Calculated properties

We ran harmonic transition-state theory on r2SCAN+rVV10//rev-vdW-DF2 on the reaction CCCHCHCHO* → CCCHCCHO* + H* on Cu(111) (remark: the same calculation in rev-vdW-DF2 missed its lab check on barriers) and found that its log10 of the forward rate constant in s⁻¹ (200 °C) is 3.8, its log10 of the forward rate constant in s⁻¹ (300 °C) is 5.3, its log10 of the forward rate constant in s⁻¹ (400 °C) is 6.4 and its log10 of the backward rate constant in s⁻¹ (300 °C, per site at unit coverages) is 6.2.

When the reaction Al(CH3)3* → Al(CH3)2* + CH3* on Al/Sc-terminated Al3Sc(111) precovered with 8.6 Cl per nm² (1.16 nm² cell) is calculated with harmonic transition-state theory on rev-vdW-DF2 (remark: this method missed its lab check on clean surfaces' barriers; may be too fast, as any rise to the separated fragments isn't counted), the log10 of the forward rate constant in s⁻¹ (200 °C) is -1.3, the log10 of the forward rate constant in s⁻¹ (300 °C) is 0.8, the log10 of the forward rate constant in s⁻¹ (400 °C) is 2.2 and the log10 of the reaction probability per collision from the gas (300 °C, if the layer doesn't block it) is -12.1.

We ran harmonic transition-state theory on RPBE//rev-vdW-DF2 on the surface reaction CCO_ads → CO_ads + C_ads over Mo(111) and found that its log10 of the forward rate constant in s⁻¹ (200 °C) is 6.6, its log10 of the forward rate constant in s⁻¹ (300 °C) is 7.7, its log10 of the forward rate constant in s⁻¹ (400 °C) is 8.6 and its log10 of the backward rate constant in s⁻¹ (300 °C, per site at unit coverages) is 11.3.

When the elementary step RhCl(CO)₂* + * → Rh(CO)₂* + Cl* on Rh(111) is calculated with harmonic transition-state theory on RPBE//rev-vdW-DF2, the log10 of the forward rate constant in s⁻¹ (200 °C) is 10.5, the log10 of the forward rate constant in s⁻¹ (300 °C) is 10.9, the log10 of the forward rate constant in s⁻¹ (400 °C) is 11.1, the log10 of the backward rate constant in s⁻¹ (300 °C, per site at unit coverages) is 10.7 and the log10 of the reaction probability per collision from the gas (300 °C) is 0.0.

When Ru(CH₃CH(CH₂)CH₃)F₄* → Ru(CH₃C(CH₂)CH₃)F₄* + H* on the Al-terminated RuAl(100) surface is calculated with harmonic transition-state theory on RPBE//rev-vdW-DF2, the log10 of the forward rate constant in s⁻¹ (200 °C) is -11.0, the log10 of the forward rate constant in s⁻¹ (300 °C) is -6.8, the log10 of the forward rate constant in s⁻¹ (400 °C) is -3.8 and the log10 of the backward rate constant in s⁻¹ (300 °C, per site at unit coverages) is -8.0.

When the reaction Ta(CH3)3Cl2* + H* → Ta(CH3)2Cl2* + CH4* on Si-terminated TaSi2(10-12) is calculated with harmonic transition-state theory on optB88-vdW//rev-vdW-DF2 (remark: the same calculation in rev-vdW-DF2 missed its lab check on barriers), the log10 of the forward rate constant in s⁻¹ (200 °C, per site at unit coverages) is 5.4, the log10 of the forward rate constant in s⁻¹ (300 °C, per site at unit coverages) is 6.9 and the log10 of the forward rate constant in s⁻¹ (400 °C, per site at unit coverages) is 7.9.

When the reaction Ni(tmeda)Cl* → Ni(tmeda)* + Cl* on Ni/Si-terminated NiSi(111) (tmeda: tetramethylethylenediamine) is calculated with harmonic transition-state theory on RPBE//rev-vdW-DF2 (remark: no saddle, as the path falls straight to the products), the log10 of the forward rate constant in s⁻¹ (200 °C) is 12.6, the log10 of the forward rate constant in s⁻¹ (300 °C) is 12.6, the log10 of the forward rate constant in s⁻¹ (400 °C) is 12.6 and the log10 of the backward rate constant in s⁻¹ (300 °C, per site at unit coverages) is 4.6.

When the dissociation of adsorbed CH₃CH₂CH₂CH into adsorbed CH₃CH₂CH₂C and H on the Al/Ni-terminated NiAl(110) surface is calculated with harmonic transition-state theory on rev-vdW-DF2 (remark: this method missed its lab check on barriers), the log10 of the forward rate constant in s⁻¹ (200 °C) is 10.8, the log10 of the forward rate constant in s⁻¹ (300 °C) is 11.3, the log10 of the forward rate constant in s⁻¹ (400 °C) is 11.7 and the log10 of the backward rate constant in s⁻¹ (300 °C, per site at unit coverages) is 7.5.

We ran harmonic transition-state theory on r2SCAN+rVV10//rev-vdW-DF2 on the elementary step CH₃C(CH)O* + * → CH₃C(C)O* + H* on Ru(101̄5) (remark: the same calculation in rev-vdW-DF2 missed its lab check on barriers) and found that its log10 of the forward rate constant in s⁻¹ (200 °C) is 13.0, its log10 of the forward rate constant in s⁻¹ (300 °C) is 13.1, its log10 of the forward rate constant in s⁻¹ (400 °C) is 13.1 and its log10 of the backward rate constant in s⁻¹ (300 °C, per site at unit coverages) is 3.9.

We ran harmonic transition-state theory on rev-vdW-DF2 on the reaction Mo(NH3)F2* → Mo(NH2)(HF)F* on Mo/N-terminated β-Mo2N(001) (remark: this method missed its lab check on barriers) and found that its log10 of the forward rate constant in s⁻¹ (200 °C) is 2.3, its log10 of the forward rate constant in s⁻¹ (300 °C) is 4.0, its log10 of the forward rate constant in s⁻¹ (400 °C) is 5.2 and its log10 of the backward rate constant in s⁻¹ (300 °C) is 11.2.

When the decomposition of adsorbed CH₂NH₂ to adsorbed CHNH₂ and adsorbed H on the silicon-terminated (101̄1) face of hexagonal MoSi₂ is calculated with harmonic transition-state theory on rev-vdW-DF2 (remark: this method missed its lab check on barriers; the surface itself rearranges), the log10 of the forward rate constant in s⁻¹ (200 °C) is 6.1, the log10 of the forward rate constant in s⁻¹ (300 °C) is 7.3 and the log10 of the forward rate constant in s⁻¹ (400 °C) is 8.2.

When H atom transfer from adsorbed CHNH₂ to the Si-terminated C54-TiSi₂(111) surface, leaving CHNH* is calculated with harmonic transition-state theory on r2SCAN+rVV10//rev-vdW-DF2 (remark: the same calculation in rev-vdW-DF2 missed its lab check on barriers), the log10 of the forward rate constant in s⁻¹ (200 °C) is 2.9, the log10 of the forward rate constant in s⁻¹ (300 °C) is 4.6, the log10 of the forward rate constant in s⁻¹ (400 °C) is 5.9 and the log10 of the backward rate constant in s⁻¹ (300 °C, per site at unit coverages) is -0.2.